When Mg2Pd3Zn3 (Pmmm, no. 47) is calculated with DFT (r2SCAN), the bulk modulus B0 is 111 GPa.
We ran r2SCAN+U on LaFeWO6 (Pc, no. 7) and found that its calculated direct band gap is 2.39 eV and its calculated band gap including spin-orbit coupling is 2.33 eV.
We ran hybrid DFT (HSE06) on Ca4Ti3SnSi4O20 (P-1, no. 2) and found that its calculated energy gap is 5.0 eV.
When Pd2AuF11 (Ibam) is calculated with r2SCAN+rVV10, the Pd 4d electron count per atom (filled states) is 7.5, the DOS-weighted average of E − E_VBM over occupied Pd 4d states is -3.52 eV, the Au 5d electron count per atom (filled states) is 8.7, the DOS-weighted average of E − E_VBM over occupied Au 5d states is -3.58 eV, the F 2p electron count per atom (filled states) is 5.5 and the DOS-weighted average of E − E_VBM over occupied F 2p states is -3.07 eV.
We ran DFT (r2SCAN) on NiTeS2 (R-3m) and found that its N(EF) with SOC is 0.48 per eV per atom.
When Ca4PdIn3 (P4/mmm, no. 123) is calculated with DFT (r2SCAN), the absorptive part ε2 of the interband dielectric function averaged from 800 to 2500 nm is 17.
When Li4FeVTe2O12 (P1) is calculated with hybrid DFT (HSE06), the max. abs. magnetic moment per Fe atom (within atomic spheres) is 4.01 Bohr magnetons.
We ran r2SCAN+U+rVV10 on MnNBr3 (C2/m, no. 12) and found that its ΔE_hull is 77 meV/atom and its calculated density is 3.20 g/cm3.
When Cs3Ba2CeO6 (C2/m, no. 12) is calculated with DFT (r2SCAN), the density of states at the Fermi level is 0.78 per eV per atom.
When LaCuAu4In2 (R-3m) is calculated with DFT (r2SCAN), the real part ε1 of the complex permittivity for 633 nm light is -8.9 and the imaginary part of the dielectric constant at a wavelength of 633 nm is 17.
We ran DFT (r2SCAN) on TmP5O14 (C2/c) and found that its minimum phosphorus–oxygen bond distance d_min is 1.46 Å and its minimum thulium–oxygen bond distance d_min is 2.23 Å.
We ran r2SCAN+rVV10 on CsSnBrF2 (Cm, no. 8) and found that its EFG Vzz (Br) is 13.9 ×10²¹ V/m², its EFG asymmetry (Br) is 0.16, its unsigned quadrupole coupling constant (QCC) of Br is 104 MHz, its highest Br NQR frequency is 52.2 MHz, its EFG Vzz (F) is 7.83 ×10²¹ V/m² and its EFG asymmetry (F) is 0.34.
When Hf2NiPdCu2Al2 (P-4m2, no. 115) is calculated with DFT (r2SCAN), the ε2 at 3 eV excluding the intraband (Drude) term is 13 and the ε2 at 5 eV excluding the intraband (Drude) term is 12.
We ran r2SCAN+rVV10 on NaLiB2N2H10 (P-1, no. 2) and found that its DOS effective mass md* of the conduction band is 2.5 m_0, its conduction-band effective DOS at room temperature is 9.9e+19 per cm³, its ΔE to next CB is 1.13 eV, its hole effective mass is 2.9 m_0, its density-of-states mass md* for holes is 6.3 m_0 and its valence band effective density of states Nv at room temperature is 4e+20 per cm³.
When Ca2LaMn2O7 (I4/mmm) is calculated with r2SCAN+U, the magnetic moment on the manganese atom is 3.00 Bohr magnetons.
When anti-Ruddlesden-Popper Sr4P2O (I4/mmm, no. 139) is calculated with r2SCAN+rVV10, the enthalpy of formation is -1.8 eV/atom.